Computed values

Task: estimate the harmonic transition-state theory on rev-vdW-DF2 result for *CH$_3$C(C)CH$_2$ → *CH$_3$C(C)CH + *H on RuAl(100) (Al-terminated) (remark: this method missed its lab check on barriers).
Answer: log10 of the rate constant of the forward reaction in s⁻¹ at 200 °C 1.1, log10 of the rate constant of the forward reaction in s⁻¹ at 300 °C 3.2, log10 of the rate constant of the forward reaction in s⁻¹ at 400 °C 4.7 and lg(k$_{rev}$/s⁻¹) at 300 °C, site-normalised, unit coverages 6.0

Q: What does HSE06-D3//r2SCAN+rVV10 give for adsorbed H$_2$O$_2$ on the Si$_{0.5}$Ge$_{0.5}$(100)-2×1 surface with singly H-terminated dimers (one H per dimer atom) (adsorbed as the whole molecule, 0.82 per square nanometre) (remark: not checked against measurements; one random arrangement of the alloy; at best metastable, as a reacted form is lower in r2SCAN+rVV10)?
A: The E$_{slab}$+ads − E$_{slab}$ − E$_{ads}$,free is -0.27 eV.

Task: estimate the B2GP-PLYP-D3(BJ)//ωB97X-D3(BJ) result for the formation of the SiClBr⁺/F⁻ ion pair in electron collisions with free SiFClBr molecules (remark: not checked against measurements).
Answer: thermochemical onset at 0 K 10.60 eV

Task: estimate the PBE0-D3(BJ)/SMD//B3LYP-D4 result for aqueous Si–Si hydrolysis of the silicon model cluster SiH$_2$F–SiH$_3$ (associative reaction in pure water with 3 more waters included explicitly) (remark: this method missed its lab check; the vibrations don't confirm a saddle).
Answer: Gibbs free energy of TS2 (Si–Si bond cleavage) relative to the separated reactants at 25 °C 89.1 kJ mol⁻¹

Task: estimate the r2SCAN+rVV10 result for a 4-atom Rh cluster on Cu(100) (lowest flat-lying form).
Answer: shortest Rh-Rh distance in the cluster 2.48 Å, minimum distance to surface Cu atoms 2.51 Å, Bader net charge on the supported cluster (positive = electron-deficient) -0.62 e, Hirshfeld-partitioned net spin moment on the supported cluster 4.0 μB and cluster/support interaction energy with the isolated cluster kept at its adsorbed geometry (positive for attraction) 10.55 eV

Q: What does LAK ΔSCF on r2SCAN geometries give for an O atom (neighbours Ga at 1.86 Å (which has 4 O), Ga at 1.92 Å (5 O), In at 2.08 Å (6 O); 2.45 Å from the defect) at interstitial H (charge -1; as H on metal; nearest metals Zn at 1.7 Å, Ga at 1.9 Å, Ga at 2.5 Å, Ga at 2.8 Å and Zn at 3.1 Å) in amorphous In-Ga-Zn oxide (In:Ga:Zn = 1:2:1) (remark: not checked against measurements; a learned potential made the glass; usually not the lowest form at this charge; includes a lasting rearrangement of the glass; without the cell's charged background, about 0.2 eV higher per unit of positive charge)?
A: The O 1s BE shift vs. mean O BE of the defect-free film is -0.29 eV.

Q: What does HSE06 ΔSCF on r2SCAN geometries give for Li on Zn's site next to a vacancy of O in InGaZnO4 (P2/m) (Ga and Zn ordered in rows, charge +1, on the O site with 1 Zn at 1.98 Å and 3 In at 2.15 to 2.17 Å, atom: O with 1 Ga at 1.89 Å, 1 Li at 1.91 Å, 1 Zn at 1.99 Å and 1 In at 2.37 Å, 1.9 Å from the defect) (remark: such values missed their lab check)?
A: The O 1s BE shift referenced to the same crystallographic site in the pristine host is -0.21 eV and the O 1s XPS chemical shift vs. the mean of all oxygen sites in the defect-free crystal is -0.15 eV.

Task: estimate the rev-vdW-DF2 result for the BH$_2$F adsorbate on Rh(111) (remark: some starts fell apart, so it may be short-lived).
Answer: intra-adsorbate B–H bond length 1.20 Å and intra-adsorbate B–F bond length 1.33 Å

Task: estimate the transition-state theory on HSE06-D3(BJ)//r2SCAN+rVV10 result for the etch step (*Si)(*SiH)SiF2 → the surface without it + SiF2(g) (SiF2 leaving; once the site has reacted with 1 HF) on H-terminated Si(110) (one H per surface Si atom) (computational cell spanning 1.25 nm² in the surface plane) (remark: r2SCAN+rVV10 missed its lab check on barriers).
Answer: log₁₀[k(25 °C)/s⁻¹] for the barrier-crossing step -23.1, log₁₀[k(250 °C)/s⁻¹] for the barrier-crossing step -7.2 and log₁₀[k(600 °C)/s⁻¹] for the barrier-crossing step 1.2

Task: estimate the transition-state theory on r2SCAN+rVV10 result for the reaction [C2H3O2]* + Ru(EtCp)2 → EtCp* + [C2H3O2]Ru(EtCp)* (Ru(EtCp)2 = bis(ethylcyclopentadienyl)ruthenium) at a full inhibitor layer of acetic acid (bound by AcOH + OH* → C2H3O2* + H2O; 5.4 per nm²), less one molecule per cell, on amorphous Al2O3 with 7.2 OH per nm² (1.11 nm² cell, gas at 10 Pa) (remark: not checked against measurements; from a constrained structure, not a true saddle; one patch of a glass that a learned potential made; the reference layer relaxed to a lower form; the slab has a lower form; with estimated vibrations).
Answer: log10 of the frequency factor for reaction of the adsorbed molecule in s⁻¹ at 250 °C 11.9 and base-10 logarithm of the unimolecular rate constant from the adsorbed state in s⁻¹ at 250 °C -29.3

Q: What does rev-vdW-DF2//r2SCAN+rVV10 give for the reaction O-H* + BCl3 → O-BCl2* + HCl on amorphous SiO2 with 4.1 OH per nm² (1.45 nm² cell) (remark: r2SCAN+rVV10 missed its lab check on barriers; one patch of a glass that a learned potential made; the slab has a lower form)?
A: The activation barrier from the adsorbed state is 0.30 eV and the E$_{TS}$ relative to the separated reactants is -0.41 eV.

Task: estimate the LDA result for wurtzite GaN alloyed with Be and Sn at 25% and 25% of the cation sites, respectively (cell and ions relaxed to zero stress, single Ga$_{24}$Be$_{12}$Sn$_{12}$N$_{48}$ SQS cell) (remark: not checked against measurements).
Answer: kt2 (electromechanical coupling) 3.2 %

Q: What does HSE06 ΔSCF on r2SCAN geometries give for Se substituting for O in m-hafnium(IV) oxide (charge 0, on the O site with 3 Hf at 2.04 to 2.14 Å, atom: Hf with 6 O at 2.03 to 2.26 Å and 1 Se at 2.65 Å, 2.6 Å from the defect) (remark: such values missed their lab check, which had only other elements; the frozen core may make Hf's shifts 10 to 20% too large)?
A: The Hf 4f XPS chemical shift relative to the defect-free host is -0.07 eV.

Task: estimate the PBEsol result for wurtzite AlN alloyed with B and La at 4.17% and 4.17% of the cation sites, respectively (cell and ions relaxed to zero stress, single Al$_{44}$B$_2$La$_2$N$_{48}$ SQS cell) (remark: the same calculation in r2SCAN+rVV10 missed its lab check).
Answer: kt2 (electromechanical coupling) 7.4 %

Task: estimate the r2SCAN with HSE06 band edges result for H substituting for F in rutile magnesium difluoride (#136) (μ$_i$ = μ$_i$(pure element) for every species) (remark: not checked against measurements).
Answer: energy of defect formation with the Fermi level at the gap centre 5.45 eV and thermodynamically stable charge state at E$_F$ = E$_{VBM}$ + E$_g$/2 0.00 e

Task: estimate the r2SCAN result for F at an interstitial site in germanium-I (energetically preferred configuration in each charge state).
Answer: ΔV$_{rel}$ (q = +1, E$_F$ = E$_V$) 18.5 Å³, defect relaxation volume in charge state +1 at E$_F$ = E$_{CBM}$ 25.9 Å³, min. slope of formation energy vs. (001) biaxial tensile strain across orientational variants of the defect, q = +1, E$_F$ = VBM -109 meV/%, maximum dE_f/dε over defect orientations for biaxial tensile strain in the (001) plane, q = +1, E$_F$ at the VBM -107 meV/%, lowest slope of formation energy vs. tensile strain among defect orientations, uniaxial stress along [110], charge +1, Fermi level at the valence band maximum -89 meV/% and maximum strain derivative of the defect formation energy over orientations, uniaxial tension along [110], charge state +1, Fermi level at the VBM -16 meV/%

Q: What does CCSD(T)//PBE0-D3(BJ) give for the gas-phase reaction NiCl2 → NiCl + Cl (remark: the program warned about an electronic state; a large T1 diagnostic)?
A: The bond dissociation enthalpy at 298 K is 370.2 kJ mol⁻¹.

Task: estimate the RPBE//rev-vdW-DF2 result for the reaction CH3CHCH* → CH3CCH* + H* on Mo(110) (remark: no saddle, as the path falls straight to the products; the top lies below the separated reactants or products).
Answer: ΔE$_{max}$ of the proposed path vs. adsorbed reactant -0.03 eV

Task: estimate the PBE0-D3(BJ)/SMD//B3LYP-D4 with no outer waters result for the aqueous conversion of [Cu(NH3)3(H2O)2]²⁺ (square pyramidal, doublet) to [Cu(NH3)3(H2O)]²⁺ (square planar, doublet) (balanced by liquid water) (remark: not checked against measurements).
Answer: standard ΔG at 25 °C 5.8 kJ mol⁻¹

Q: What does optB88-vdW//rev-vdW-DF2 give for the reaction CH3C(CH)O* → CH3CO* + CH* on Ir(211) (remark: the same calculation in rev-vdW-DF2 missed its lab check)?
A: The energy barrier for the surface reaction from the adsorbed initial state is 1.09 eV.

Q: What does PBE0-D3(BJ)//ωB97X-D3(BJ) give for the formation of the MoCl$_2$Br$_2$⁺/Cl⁻ ion pair in electron collisions with free MoCl$_3$Br$_2$ molecules (remark: not checked against measurements)?
A: The thermochemical onset at 0 K is 6.92 eV.

Task: estimate the r2SCAN-D4//PBE0-D3(BJ) result for the gas-phase reaction Al(CH3)3 → Al(CH2)(CH3) + CH4 (remark: not checked against measurements).
Answer: enthalpy of reaction at 298 K 259.0 kJ mol⁻¹

Task: estimate the r2SCAN+rVV10+SOC result for O on Sn's site in free-standing monolayer SnO (remark: the same atoms are lower as another defect; such values missed their lab check).
Answer: (+1/0) thermodynamic transition level above the valence band edge -0.07 eV, (+1/0) thermodynamic transition level below the conduction band edge 3.47 eV, position of the +1/0 defect transition level relative to E$_{vac}$ -5.93 eV, (0/-1) thermodynamic transition level above the valence band edge 1.10 eV, (0/-1) thermodynamic transition level below the conduction band edge 2.31 eV and position of the 0/-1 defect transition level relative to E$_{vac}$ -4.76 eV

Q: What does PBEsol give for rhodium aluminide (#221) (remark: not checked against measurements)?
A: The unbound Schottky defect formation energy per f.u. is 1.87 eV, the antisite pair formation energy (non-interacting defects) is 5.38 eV, the Rh Frenkel defect formation energy per pair, non-interacting limit is 8.10 eV and the Al Frenkel defect formation energy per pair, non-interacting limit is 8.73 eV.